When the reaction O-SiMe2Cl* + NH3 → O-SiMe2(NH2)* + HCl (co-reactant's ligand exchange; following O-H* + SiMe2Cl2 → O-SiMe2Cl* + HCl; the grafted Si is bonded to one O of the surface) on α-cristobalite SiO2(101) with a single-silanol density of 4.9 nm⁻² (1.63 nm² surface cell) is calculated with transition-state theory on RPBE//r2SCAN+rVV10 (remark: r2SCAN+rVV10 missed its lab check on barriers; a higher saddle may lie on the way), the common logarithm of the reaction rate in s⁻¹ per open site under 1 Torr of reactant gas at 100 °C is -10.1, the common logarithm of the reaction rate in s⁻¹ per open site under 1 Torr of reactant gas at 200 °C is -7.8, the common logarithm of the reaction rate in s⁻¹ per open site under 1 Torr of reactant gas at 300 °C is -6.2, the common logarithm of the reaction rate in s⁻¹ per open site under 1 Torr of reactant gas at 400 °C is -5.1, the log10(kf/s⁻¹) at 100 °C starting from the adsorbed pre-reaction complex is -2.5 and the log10(kf/s⁻¹) at 200 °C starting from the adsorbed pre-reaction complex is 0.4.
We ran hybrid DFT (HSE06) on F on O's site next to interstitial H in ZrSiO4 (I41/amd) (charge -1, spin 1/2, about C1 symmetry, nucleus: O with 1 Si at 1.61 Å and 2 Zr at 2.19 Å, 2.19 Å from the atom with the most spin, the higher in isotropic coupling's size of 2 such) (remark: the sign means little, as η is near 1) and found that its oxygen-17 quadrupole coupling constant (QCC) is 2.81 MHz and its EFG asymmetry (Vxx − Vyy)/Vzz is 0.98.
When dissociation of Al(Me-amd)(CH3)* into Al(Me-amd)* and CH3* on Cu(111) (Me-amd: N,N'-dimethylacetamidinate) is calculated with rev-vdW-DF2 (remark: this method missed its lab check), the activation energy (Ea) relative to the adsorbed reactant state is 0.89 eV.
When an In atom (bonded to 6 O; 2.95 Å from the defect) at interstitial H (charge -1; as a hydroxyl; nearest metals In at 2.4 Å, In at 2.5 Å, In at 2.6 Å, Zn at 2.6 Å and In at 2.9 Å) in a-InZnO (In:Zn = 2:1) is calculated with HSE06 on r2SCAN geometries (remark: such values missed their lab check, which had only other elements; a learned potential made the glass; the structure isn't a minimum in HSE06; it may ionize in a larger cell; metals trap two of the electrons, and in HSE06 such forms are almost never as stable as charge +1; includes a lasting rearrangement of the glass), the C_Q(¹¹⁵In) is 168 MHz.
We ran r2SCAN on r2SCAN+rVV10 geometries on a surface Ti atom (bonded to 5 O, and to O of the adsorbate; 1.6 Å below the adsorbate-free surface's top heavy atom; one of 2 alike) beside intact adsorbed Si(nPr)(OMe)3 on hydroxylated anatase TiO2(001), with 4.7 terminal OH per nm² (coverage 0.78 per nm²) (remark: the real surface's full reconstruction is left out) and found that its initial-state Bader charge of Ti (no core hole) is 2.33 e and its full span of initial-state Ti 2p3/2 XPS shifts within the set of like atoms (highest − lowest) is 0.28 eV.
We ran RPBE//rev-vdW-DF2 on the reaction SiH(CH3)3* → SiH(CH3)2* + CH3* on Mo(110) precovered with 5.3 Br per nm² (1.12 nm² cell) (remark: the layer rearranges into a higher form than its reference, and a lower one may exist; only an estimate, as no saddle converged; the reactant is unbound in this method, so this means little) and found that its activation energy (Ea) relative to the adsorbed reactant state is 1.23 eV.
When an O atom (bonded to 3 In; 3.35 Å from the defect) at interstitial H (charge +1; as a hydroxyl; nearest metals In at 2.6 Å, In at 2.6 Å, In at 3.0 Å, In at 3.4 Å and In at 3.4 Å) in amorphous In-Ga oxide (In:Ga = 1:1) is calculated with HSE06 on r2SCAN geometries (remark: such values missed their lab check; a learned potential made the glass), the ¹⁷O quadrupole coupling constant (C_Q) is 5.71 MHz.
When a Be–As defect pair (BeGa–AsN) in GaN (gallium nitride) (charge 0, spin 1/2, about Cs symmetry, nucleus: Ga with 4 N at 1.94 to 1.95 Å, 4.77 Å from the atom with the most spin, mean of 2 alike) is calculated with DD-PBE0 on HSE06 geometries (remark: the sign means little, as η is near 1), the ⁶⁹Ga quadrupole coupling constant is 3.16 MHz.
We ran DFT (r2SCAN) on an O vacancy with 2 H atoms added near the interface between amorphous SiO2 and β-Ga2O3(-201) (1.0 Å deep, β-Ga2O3 side of interface 1) (remark: one site in one model; includes a wider rearrangement of the stack; its depth differs with its charge; the same calculation in HSE06 missed its lab check) and found that its (+2/0) CTL referenced to the VBM of β-Ga2O3 is 2.50 eV.
We ran PBEsol ΔSCF on r2SCAN+rVV10 geometries on a C atom (in CO; bonded to O, and to 2 Si of the surface) of reacted CO (inserted into a surface Si-Si bond) on bare silicon (111) in the adatom and rest-atom (2×2) reconstruction (coverage 0.65 × 10¹⁴ cm⁻²) (remark: the real surface's full reconstruction is left out; other products may be lower; less sure, as electrons probably drifted into a level that the hole pulls down) and found that its EB(C 1s) (adsorbate-free surface E_vac = 0, calibrated to one experimental line) is 290.46 eV.
We ran r2SCAN+rVV10 on 1L Ga2SSe2 (α-In2Se3 prototype, bottom→top Se-Ga-S-Ga-Se) (in a form that is polar, but stacked as AbBaC, on its own relaxed lattice) (remark: not checked against measurements) and found that its ΔE relative to the polar phase is 12.16 meV per 5-atom cell.
When an O atom (neighbours Ga at 1.82 Å (which has 4 O), Ga at 1.85 Å (3 O), In at 2.35 Å (5 O); 3.48 Å from the defect) at an O vacancy with one H 3.1 Å away (charge 0; as a hydroxyl; the missing O was bonded to 1 In and 2 Ga; the metals nearest to the vacant site are Ga at 1.5 Å, Ga at 1.5 Å, Ga at 3.0 Å, In at 3.0 Å and In at 3.4 Å) in a-InGaO (In:Ga = 1:5) is calculated with HSE06 on r2SCAN geometries (remark: not checked against measurements; a learned potential made the glass; this form is never the stable one in HSE06), the oxygen-17 isotropic hyperfine coupling (HFC) is -54.1 MHz, the smallest-magnitude principal component of the oxygen-17 hyperfine interaction is -42.0 MHz, the oxygen-17 principal hyperfine parameter A of intermediate magnitude is -42.9 MHz and the oxygen-17 principal hyperfine parameter A of largest magnitude is -77.5 MHz.
We ran HSE06 on r2SCAN+rVV10 geometries on m-phase ZrO2 (P21/c) containing silicon at 6.25% and cerium at 6.25% of all cations (unstressed, disorder represented by a single Zr28Si2Ce2O64 quasirandom cell) (remark: not checked against measurements; the monoclinic phase is strongly distorted) and found that its total energy difference with respect to the polar Pca2_1 polymorph is -76.8 meV per formula unit.
We ran r2SCAN+rVV10 on h-BN-like ZnO with 4.17% Ce and 4.17% compensating vacancies on the cation sublattice, constrained to be planar (unstressed, disorder represented by a single Zn44Ce2O48 quasirandom cell) and found that its crystal volume per cation-sublattice site is 22.59 Å³ and its c/a is 1.299.
We ran hybrid DFT (HSE06) on an H interstitial defect near the HfO2–GaN(0001) interface (5.1 Å into the GaN from interface 2, the N face, (000-1), of GaN against HfO2, bonded to 1 N at charge +1, bonded to 3 Ga at charge -1, Fermi level at the VBM of GaN, against H2 molecules) (remark: one site in one model; not checked against measurements) and found that its formation energy of the +1 charge state is -1.28 eV, its formation energy of the 0 charge state is 2.99 eV and its formation energy of the -1 charge state is 4.81 eV.
We ran HISS on an oxygen vacancy (V_O) in the vicinity of the β-Ga2O3(-201)/amorphous Al2O3 interface (a-Al2O3 side, 3.7 Å from interface 1, site with 3 Al nearest neighbors) (remark: one site in one model; a metastable level in HSE06; a lower structure may be missing; the same calculation in HSE06 missed its lab check) and found that its (+2/+1) CTL referenced to the VBM of β-Ga2O3 is 5.13 eV.
We ran r2SCAN+rVV10 on S on Sb's site in free-standing monolayer antimonene (buckled honeycomb) (remark: not checked against measurements) and found that its charge-neutral formation energy with chemical potentials from α-S and solid Sb is 0.35 eV and its formation energy of the neutral defect, with Sb referenced to the monolayer and other species to their elemental phases is 0.54 eV.
When He bound to the Ta vacancy in Ta2N (ditantalum nitride) (P-31m, #162) is calculated with r2SCAN+rVV10 on rescaled r2SCAN geometries (remark: not checked against measurements), the log₁₀(N_vac/N_host) for a trapped He fraction of 0.5 at T = 100 °C is -50.8, the log₁₀(N_vac/N_host) for a trapped He fraction of 0.5 at T = 400 °C is -28.2 and the log₁₀(N_vac/N_host) for a trapped He fraction of 0.5 at T = 800 °C is -17.7.
When the reaction PH3(g) → PH2* + H* (dissociative adsorption; PH2 goes to the Ga atom and H to the Bi atom) at two bonded surface atoms (bare Ga and bare Bi) on clean (110) face of GaAs (surface cell area 1.35 nm²) is calculated with transition-state theory on HSE06-D3(BJ)//r2SCAN+rVV10 (remark: r2SCAN+rVV10 missed its lab check on barriers; a higher saddle may lie on the way), the common logarithm of the barrier-crossing frequency per free site, in s⁻¹, from the gas at 1 Torr and 400 °C is -2.5, the common logarithm of the barrier-crossing frequency per free site, in s⁻¹, from the gas at 1 Torr and 550 °C is -1.5, the common logarithm of the barrier-crossing frequency per free site, in s⁻¹, from the gas at 1 Torr and 700 °C is -0.7, the lg(k/s⁻¹), adsorbed state → TS, at 400 °C is 1.4, the lg(k/s⁻¹), adsorbed state → TS, at 550 °C is 3.6 and the lg(k/s⁻¹), adsorbed state → TS, at 700 °C is 5.1.
We ran binary-encounter-Bethe (BEB) theory on G0W0 levels//ωB97X-D3(BJ) on gaseous ClNO (name: nitrosyl chloride) (remark: this method missed its lab check) and found that its peak total electron-impact ionisation cross-section is 6.54 Å².
When a Cl atom (bonded to Hf) of intact adsorbed HfCl4 on Pt(111) (clean surface) (coverage 0.94 × 10¹⁴ cm⁻²) is calculated with r2SCAN on r2SCAN+rVV10 geometries (remark: a charge-transfer final state, so the main line may lie higher), the q_Bader(Cl) with the core hole (hole charge included) is 0.06 e and the increase in the adsorbate's Bader electron population with the core hole (an overestimate of the charge transfer) is 0.61.
When the reaction WF6 → WF5* + F* (dissociative adsorption) on bare InP(110) (1.47 nm² cell) is calculated with transition-state theory on HSE06-D3(BJ)//r2SCAN+rVV10 (remark: r2SCAN+rVV10 missed its lab check on barriers), the common logarithm of the barrier-crossing frequency per free site, in s⁻¹, from the gas at 1 Torr and 100 °C is 1.5, the common logarithm of the barrier-crossing frequency per free site, in s⁻¹, from the gas at 1 Torr and 200 °C is 1.4, the common logarithm of the barrier-crossing frequency per free site, in s⁻¹, from the gas at 1 Torr and 300 °C is 1.5, the common logarithm of the barrier-crossing frequency per free site, in s⁻¹, from the gas at 1 Torr and 400 °C is 1.5, the lg(k/s⁻¹), adsorbed state → TS, at 100 °C is 2.4 and the lg(k/s⁻¹), adsorbed state → TS, at 200 °C is 4.6.
When a surface O atom (bonded to 2 Zr, and to Ti of the adsorbate; 0.1 Å above the adsorbate-free surface's top heavy atom) beside intact adsorbed Ti(NMe2)4 on bare (-111) surface of monoclinic ZrO2 (coverage 0.75 × 10¹⁴ cm⁻²) is calculated with r2SCAN on r2SCAN+rVV10 geometries, the initial-state Bader charge of O (no core hole) is -1.28 e and the q_Bader(O) with the core hole (hole charge included) is -0.81 e.
We ran hybrid DFT (HSE06) on interstitial Pt in HfSiO4 (I41/amd) (remark: a lower state may be missing; spin-orbit coupling matters here, and is left out; less sure for a partly filled d or f shell; the host's gap may be too narrow; this method missed its lab check) and found that its trap level Et − Ev (0/2-) is 5.19 eV, its trap depth Ec − Et (0/2-) is 2.06 eV, its trap level Et − Ev (2-/4-) is 6.57 eV and its trap depth Ec − Et (2-/4-) is 0.67 eV.
When an In atom (neighbours O at 2.15, 2.17, 2.17, 2.18, 2.26 and 2.37 Å; nearest metal Zn at 2.96 Å; 7.48 Å from the defect) at an O vacancy holding one H (charge 0; as H on metal; the missing O was bonded to 2 In and 2 Zn; nearest metals In at 2.0 Å, Zn at 2.1 Å, Zn at 2.3 Å, In at 2.6 Å and Zn at 2.7 Å) in a-InZnO (In:Zn = 1:3) is calculated with DFT (r2SCAN) (remark: a learned potential made the glass; it may ionize in a larger cell; this form is never the stable one in HSE06), the s-projected atomic spin population (PAW sphere) is 0.003 electrons, the atomic p spin population (PAW sphere) is 0.000 electrons and the d-orbital spin population in the atom's PAW sphere is 0.000 electrons.
We ran HSE06 on r2SCAN geometries on an O atom (bonded to 2 In and 2 Ga at 1.88 to 2.35 Å) in a-InGaZnO4 obtained at a quenching rate of 3 K ps⁻¹ (quenched structure 6, no defects) (remark: such values missed their lab check; a learned potential made the glass) and found that its ¹⁷O quadrupole coupling constant (C_Q) is 2.67 MHz.
We ran TASK on r2SCAN geometries on C-substituted cubic BN (F-43m) ([C] = 2.7×10²¹ cm⁻³, 3.12% of B sites) (regular array of uncharged dopant atoms, r2SCAN-optimized cell of the undoped host, site point group 3m, spin-orbit effects omitted) (remark: not checked against measurements) and found that its theoretical mean position of the majority-spin C p level in the band gap with respect to the valence band top is 3.53 eV, its theoretical minimum energy of the majority-spin C p impurity band in the band gap, measured from the valence-band edge is 3.26 eV, its theoretical top of the majority-spin C p level in the gap above the valence band edge is 3.65 eV, its occupancy of the majority-spin C p level in the band gap is 100 % and its C projection of the majority-spin C p-like in-gap band is 45 %.
When a Ga DB (N_3 back-bonds) with added Cl, SiO2 on polar GaN, near-interface (0.6 Å into the GaN from its (0001) gallium-face interface with SiO2 (interface 1)) is calculated with DFT (r2SCAN) (remark: one site in one model; the site was built around H, so may be tight; a lower structure may be missing; the passivant doesn't stay bonded at the defect; the defect moves or rebonds away from this site; not checked against measurements), the energy change upon passivation, with atoms supplied by or released as Cl2 molecules and the Fermi energy at the center of the GaN bandgap (negative when exothermic) is -1.56 eV and the ΔE_pass for HCl → 1/2 H2 passivation (exothermic < 0), EF at midgap of GaN is -0.60 eV.
We ran r2SCAN ΔSCF on r2SCAN+rVV10 geometries on a surface Hf atom (bonded to 6 O, and to N of the adsorbate; 1.9 Å below the adsorbate-free surface's top heavy atom) beside the adsorbed product of the step O-H* + SiH(NMe2)3 → O-SiH(NMe2)2* + HNMe2 on hydroxylated monoclinic HfO2(-111), with 2.3 terminal OH, 2.3 bridging OH and 2.3 H2O per nm² (coverage 0.76 per nm²) (remark: its lab check passed, but had no case like this; its calibration, in a metal, may not carry over; the product may have lower forms; less sure for a transition metal in a compound) and found that its EB(Hf 4f7/2) (adsorbate-free surface E_vac = 0, calibrated to one experimental line) is 21.03 eV.
When Al(CH3)Cl2(a) → AlCl2(a) + CH3(a) on the rhodium (100) surface is calculated with rev-vdW-DF2 (remark: this method puts whole depositions too far uphill), the energy change of the surface reaction, each species adsorbed on its own is -0.18 eV.
We ran hybrid DFT (HSE06) on a N–N defect pair (NO–NO) in rutile tin dioxide (charge 0, spin 1, about C2h symmetry, nucleus: Sn with 5 O at 2.03 to 2.08 Å and 1 N at 2.10 Å, 2.1 Å from the atom with the most spin, mean of 2 alike) (remark: the isotropic part lacks core polarization) and found that its ¹¹⁹Sn isotropic hyperfine parameter is 155 MHz and its A_dip(¹¹⁹Sn) (A∥ = A_iso + 2A_dip) is 4.46 MHz.
We ran DFT (LDA) on parallel AbC BcA-stacked bilayer ZnCl2 (CdI2-type) (stacking listed bottom to top, anions in uppercase) (remark: not checked against measurements) and found that its theoretical bandgap energy is 4.35 eV.